Computed values

With GGA-PBE, we obtain for the (010) surface of TiSi in Cmmm (12.5 Å film) an E<sub>vac</sub> − E<sub>F</sub> of 3.56 eV. Calculations on the (110) 3C-SiC surface in F-43m (4.6 Å film, hydrogen-capped) with PBE0@PBE yield a computed min. direct gap of 4.523 eV. As measured, bulk SiC (3C, F-43m) has a smallest direct gap of 6.0 eV (298 K). With GGA-PBEsol, we obtain for the (100) surface of PtPdGe2 in Pmn21 (5.5 Å film) a mean distance to the closest neighbouring atom of 2.457 Å, a slab thickness d between the centres of the outermost atoms of 3.609 Å and a shortest interatomic distance of 2.439 Å. Calculations on the point defect Li<sub>Cu</sub> in trigonal NiCuAl<sub>3</sub> intermetallic in P-3m1 (1 in 6) with PET-OMat-S (machine-learned potential) yield a substitution energy of 0.66 eV.